Calculated properties

formula, system, functional, remark, result
pristine tungsten (110) substrate, "C atom (in C2H6N; bonded to 3 H and N; one of 4 alike) of reacted Sn(NMe2)4 (split into C4H12N2Sn (on W) and 2 × C2H6N (on W)), surface coverage 0.88 nm⁻²", r²SCAN+rVV10, other products may be lower, bond length d(C-H) 1.10 Å; bond length d(C-N) 1.47 Å; perpendicular height above the outermost heavy atom of the adsorbate-free substrate 2.8 Å
clean α-Al2O3(0001), "C atom (bonded to H, 2 C and Mg; C-C 1.40 to 1.45 Å, C-Mg 2.50 Å) of intact adsorbed MgCp2, surface coverage 0.73 nm⁻²", r²SCAN+rVV10, "partly dissociated, with a bond stretched by over 18%", bond length d(C-H) 1.08 Å; perpendicular height above the outermost heavy atom of the adsorbate-free substrate 2.9 Å
Si, "pair made of the hydrogen interstitial and a substitutional carbon impurity, -1 charge state, C_3v configuration", PBEsol at r²SCAN's lattice, -, length of the C–H bond at the defect center in a supercell of 64 lattice sites with single-k-point sampling 1.154 Å
pristine ruthenium (0001) substrate, "C atom (in C3H7Cl2Si; bonded to 2 H, C and Si) of reacted Si(nPr)Cl3 (split into C3H7Cl2Si (on Ru) and Cl (on Ru)), surface coverage 0.99 nm⁻²", r²SCAN+rVV10, other products may be lower, bond length d(C-H) 1.10 Å; d(C–C) 1.53 Å; bond length d(C-Si) 1.87 Å; perpendicular height above the outermost heavy atom of the adsorbate-free substrate 3.7 Å
(101) surface of α-cristobalite SiO2 with a single-silanol density of 4.9 nm⁻², "C atom (in C4H12NOSi; bonded to 3 H and C; one of 2 alike) of the adsorbed product of the step O-SiH2(NEt2)* + N2O → O-SiH(NEt2)(OH)* + N2 (earlier: SiH2(NEt2)2 binds at O-H and loses NEt2 as HNEt2), surface coverage 0.61 nm⁻²", r²SCAN+rVV10, the product may have lower forms, bond length d(C-H) 1.09 Å; d(C–C) 1.52 Å; perpendicular height above the outermost heavy atom of the adsorbate-free substrate 2.7 Å
"Si0.5Ge0.5(100)-(2×1), with one H on each dimer atom", "C atom (in C3H9Si; bonded to 3 H and Si; one of 3 alike) of the adsorbed product of the step Si-H* + SiMe3(NMe2) → Si-SiMe3* + HNMe2, coverage 0.82 per nm²", r²SCAN+rVV10, one random arrangement of the alloy; the product may have lower forms, bond length d(C-H) 1.09 Å; bond length d(C-Si) 1.87 Å; perpendicular height above the outermost heavy atom of the adsorbate-free substrate 2.8 Å
gaseous benzenethiol (PhSH), "C atom (bonded to H and 2 C; C-C 1.39 Å; the higher in binding energy of 2 such; one of 2 alike), free gas-phase molecule", r²SCAN+rVV10, -, bond length d(C-H) 1.08 Å
bare Ta(110), "C atom (bonded to 3 H and O) of intact adsorbed MeOH, coverage 0.81 per nm²", r²SCAN+rVV10, "at best metastable, as a reacted form is lower", bond length d(C-H) 1.09 Å; bond length d(C-O) 1.47 Å; perpendicular height above the outermost heavy atom of the adsorbate-free substrate 3.2 Å
pristine iridium (111) substrate, "C atom (in C8H13Pt; bonded to H, 2 C and Pt; one of 2 alike) of the adsorbed product of the step Pt(MeCp)Me3 → Pt(MeCp)Me2* + Me*, surface coverage 0.98 nm⁻²", r²SCAN+rVV10, the product may have lower forms, bond length d(C-H) 1.08 Å; d(C–C) 1.42 Å; bond length d(C-Pt) 2.34 Å; perpendicular height above the outermost heavy atom of the adsorbate-free substrate 3.6 Å
bare (001) surface of C54-TiSi2, "C atom (bonded to H and 2 C; 3.3 Å above the adsorbate-free surface's top heavy atom) of intact adsorbed pyridine, surface coverage 0.64 nm⁻²", r²SCAN+rVV10, "the thin slab distorts; the surface is metastable, as it has a lower form", bond length d(C-H) 1.08 Å; smallest bond length d(C–C) 1.36 Å; maximum C–C bond length 1.43 Å
fluorinated m-HfO2(-111) at a coverage of 18.3 F atoms nm⁻², "C atom (bonded to 3 H and C) of intact adsorbed EtOH, surface coverage 0.76 nm⁻²", r²SCAN+rVV10, "the surface is metastable, as it has a lower form; a bond of the surface opens", bond length d(C-H) 1.09 Å; d(C–C) 1.51 Å; perpendicular height above the outermost heavy atom of the adsorbate-free substrate 1.7 Å
gaseous (tert-butyl)phosphine (PH2(tBu)), "C atom (bonded to 3 H and C; one of 3 alike), free gas-phase molecule", r²SCAN+rVV10, -, bond length d(C-H) 1.09 Å; d(C–C) 1.53 Å